Simulation summary

We ran HSE06 on interstitial chromium next to a substitutional tin impurity in Si (charge +1, spin 5/2, about C2v symmetry, nucleus: Si with 4 Si at 2.33 to 2.35 Å, 4.8 Å from the atom with the most spin, mean of 2 alike) and found that its spin density integrated over the atom's Voronoi cell is 0.007 electrons, its s-orbital spin population in the atom's PAW sphere is 0.002 electrons, its p-orbital spin population in the atom's PAW sphere is -0.002 electrons and its atomic d spin population ρd (PAW sphere) is 0.002 electrons.
We ran DD-PBE0 on HSE06 geometries on tin-site zinc in rutile O2Sn [P4_2/mnm, No. 136] (charge 0, spin 1, about C2v symmetry, nucleus: Sn with 6 O at 2.03 to 2.08 Å, 3.59 Å from the atom with the most spin, mean of 4 alike) (remark: a lower, rearranged state exists) and found that its spin density integrated over the atom's Voronoi cell is -0.001 electrons.
We ran PBEsol on HSE06 geometries on a silicon-on-carbon antisite defect next to silicon-site scandium in 4H-CSi [P6_3mc, No. 186] (4H polytype, charge 0, spin 1/2, on the quasi-cubic site of C and the quasi-cubic site of Si, about C3v symmetry, nucleus: Si with 4 C at 1.88 to 1.96 Å, 6.77 Å from the atom with the most spin) and found that its spin density integrated over the atom's Voronoi cell is 0.007 electrons.
When hafnium-site vanadium in m-HfO2 (charge 0, spin 1/2, about C1 symmetry, nucleus: Hf with 7 O at 2.03 to 2.26 Å, 3.19 Å from the atom with the most spin) is calculated with HSE06, the spin density integrated over the atom's Voronoi cell is 0.001 electrons and the atomic d spin population ρd (PAW sphere) is 0.001 electrons.